Computed values

Within DFT-r2SCAN, V4MgCaO10 (Amm2, No. 38) (remark: doubtful: the cell and its end members may not have kept one structure) is found to have a mixing enthalpy with respect to Cmcm MgV2O5 and Cmcm CaV2O5 of 13.73 meV atom⁻¹.